Computed values

| Formula | System | Method | Remark | Result |
|---|---|---|---|---|
| amorphous Al$_{0.5}$Si$_{0.5}$O$_{1.27}$N$_{0.32}$ gate dielectric on 4H-SiC | - | r²SCAN with hybrid band edges | a learned potential made the glass; this method failed a lab check: barrier for electrons | conduction band offset ΔE$_{c}$ (positive if lower in 4H-SiC) 1.695 eV |
| rhombohedral SnSb$_{2}$Te$_{4}$ (0001) covered by cubic LaSe (100) | - | r²SCAN+rVV10 with HSE06 band edges | this method failed a lab check: a barrier's change between two metals on one substrate | Φ$_{Bn}$ -0.40 eV; Φ$_{Bp}$ 0.62 eV |
| HfO$_{2}$ (111) (baddeleyite structure) with a Sr (111) overlayer | - | r²SCAN+rVV10 with HSE06 band edges | - | Φ$_{Bn}$ 0.94 eV |
| Mg(0001) on CeO2(111) (fluorite structure) | - | r²SCAN+rVV10 with HSE06 band edges | - | Φ$_{Bn}$ 0.62 eV |
| Fm-3m TiN(100) on P21/m ZrSe3(001) | - | r²SCAN+rVV10 with HSE06 band edges | this method failed a lab check: a barrier's change between two metals on one substrate | Φ$_{Bn}$ 0.31 eV; Φ$_{Bp}$ 0.63 eV |
| orthorhombic Sb$_{2}$Se$_{3}$ (100) covered by cubic LaRu$_{2}$ (100) | - | r²SCAN+rVV10 with HSE06 band edges | this method failed a lab check: a barrier's change between two metals on one substrate | Φ$_{Bn}$ 0.75 eV; Φ$_{Bp}$ 0.59 eV |
| single-layer HfSe$_{2}$/V (110) interface | - | r²SCAN+rVV10 with HSE06 band edges | this method failed a lab check: a barrier's change between two contacts, against spectra | Φ$_{Bn}$ 0.211 eV; Φ$_{Bp}$ 0.925 eV |
| ZrO$_{2}$ (111) (baddeleyite structure) with an Ag (111) overlayer | - | r²SCAN+rVV10 with HSE06 band edges | - | Φ$_{Bn}$ 1.35 eV |
| Fm-3m Pt(100) on Cmcm SnSe(010) | - | r²SCAN+rVV10 with HSE06 band edges | this method failed a lab check: a barrier's change between two metals on one substrate | Φ$_{Bn}$ 0.08 eV; Φ$_{Bp}$ 0.41 eV |
| amorphous Hf$_{0.6}$Ta$_{0.4}$O$_{2.2}$ gate dielectric on Ga$_{2}$AsP | - | r²SCAN with hybrid band edges | a learned potential made the glass; this method failed its lab check | conduction band offset ΔE$_{c}$ (positive if lower in Ga$_{2}$AsP) 1.275 eV; valence band offset ΔE$_{v}$ (positive if lower in Hf$_{0.6}$Ta$_{0.4}$O$_{2.2}$) 2.821 eV |
| tetragonal Ga$_{2}$Te$_{5}$ (121) covered by orthorhombic perovskite SrNbO$_{3}$ (010) | - | r²SCAN+rVV10 with HSE06 band edges | this method failed a lab check: a barrier's change between two metals on one substrate | Φ$_{Bn}$ 0.12 eV; Φ$_{Bp}$ 1.38 eV |
| NaCl (110) (rock salt structure) with a Cr (110) overlayer | - | r²SCAN+rVV10 with HSE06 band edges | - | Φ$_{Bn}$ 1.79 eV |
| cubic Mg$_{2}$Sn (110) covered by tetragonal TaTe$_{4}$ (110) | - | r²SCAN+rVV10 with HSE06 band edges | this method failed a lab check: a barrier's change between two metals on one substrate | Φ$_{Bn}$ 0.28 eV; Φ$_{Bp}$ -0.24 eV |
| Si (001)–Zr$_{2}$Si interface, with interfacial Te | - | r²SCAN with HSE06 band edges | this method failed its lab check | Φ$_{Bn}$ 0.34 eV; Φ$_{Bp}$ 0.78 eV |
| ZrOs on 6H-SiC(0001) | - | r²SCAN with HSE06 band edges | this method failed its lab check | Φ$_{Bn}$ 1.15 eV; Φ$_{Bp}$ 1.76 eV |
| monoclinic Ga$_{2}$O$_{3}$ (100) covered by hexagonal NbN (10-10) | - | r²SCAN+rVV10 with HSE06 band edges | this method failed a lab check: a barrier's change between two metals on one substrate | Φ$_{Bn}$ 0.98 eV; Φ$_{Bp}$ 3.19 eV |
| monoclinic Te$_{2}$O$_{5}$ (001) covered by cubic ZrIr$_{3}$ (111) | - | r²SCAN+rVV10 with HSE06 band edges | this method failed a lab check: a barrier's change between two metals on one substrate | Φ$_{Bn}$ 0.62 eV; Φ$_{Bp}$ 2.71 eV |
| Mg-terminated KMgF$_{3}$ (001) (cubic perovskite structure) with a RuAl (110) overlayer | - | r²SCAN+rVV10 with HSE06 band edges | - | Φ$_{Bn}$ 4.55 eV |
| Y in place of Pt at the interface of PtSi(110) on Si(111) | 1.3×10¹⁴ per cm² | DFT-HSE06 | another sort of site lies lower; a lone dopant may differ; an idealized interface; the same calculation in r2SCAN failed its lab check | electron Schottky barrier height 0.40 eV; φ$_{B}$,p 0.75 eV |
| monolayer SnS2 on Ca2N | - | r²SCAN+rVV10 with HSE06 band edges | the sheet didn't stay whole; this method failed a lab check: a barrier's change between two contacts, against spectra | Φ$_{Bn}$ 0.099 eV; Φ$_{Bp}$ 2.364 eV |
| c-BN (001)–PdH interface | - | r²SCAN with HSE06 band edges | this method failed its lab check | Φ$_{Bn}$ 2.94 eV; Φ$_{Bp}$ 2.84 eV |
| ZnS (110)–Mo$_{3}$Si interface | - | r²SCAN with HSE06 band edges | this method failed a lab check: a barrier's change between two contacts on one III–V crystal; this method failed a lab check: a barrier's change between two nitrides or other such compounds on Si or Ge | Φ$_{Bn}$ 1.21 eV; Φ$_{Bp}$ 2.15 eV |
| Cu$_{2}$O (111) (cuprite structure) with a CuAu (101) overlayer | - | r²SCAN+rVV10 with HSE06 band edges | - | Φ$_{Bn}$ 1.11 eV |
| AlGaN$_{2}$ (10-10)–YB$_{2}$ interface | - | r²SCAN with HSE06 band edges | this method failed its lab check | Φ$_{Bn}$ 1.74 eV; Φ$_{Bp}$ 2.44 eV |
| Ga$_{2}$AsSb (001)–PtCoO$_{2}$ interface | - | r²SCAN with HSE06 band edges | this method failed its lab check | Φ$_{Bn}$ 0.15 eV; Φ$_{Bp}$ 0.26 eV |
| orthorhombic SiS$_{2}$ (100) covered by H-phase Ti$_{2}$AlN (0001) | - | r²SCAN+rVV10 with HSE06 band edges | this method failed a lab check: a barrier's change between two metals on one substrate | Φ$_{Bn}$ 2.11 eV; Φ$_{Bp}$ 1.77 eV |
| single-layer h-BN/Ni (100) interface | - | r²SCAN+rVV10 with HSE06 band edges | - | Φ$_{Bn}$ 2.192 eV; Φ$_{Bp}$ 3.429 eV |
| t-HfO$_{2}$ (100) covered by body-centered cubic V (110) | - | r²SCAN+rVV10 with HSE06 band edges | this method failed a lab check: a barrier's change between two metals on one substrate | Φ$_{Bn}$ 1.18 eV; Φ$_{Bp}$ 5.13 eV |
| AlN (10-10)–ScGa interface | - | r²SCAN with HSE06 band edges | this method failed its lab check | Φ$_{Bn}$ 2.19 eV; Φ$_{Bp}$ 3.41 eV |
| tetragonal ZnGa$_{2}$Se$_{4}$ (100) covered by hexagonal MoP (0001) | - | r²SCAN+rVV10 with HSE06 band edges | this method failed a lab check: a barrier's change between two metals on one substrate | Φ$_{Bn}$ 1.39 eV; Φ$_{Bp}$ 1.04 eV |
| Si (001)–RhSn interface | - | r²SCAN with HSE06 band edges | this method failed its lab check | Φ$_{Bn}$ 0.64 eV; Φ$_{Bp}$ 0.48 eV |
| CeO$_{2}$ (111) (fluorite structure) with a NiAl (110) overlayer | - | r²SCAN+rVV10 with HSE06 band edges | - | Φ$_{Bn}$ 0.74 eV |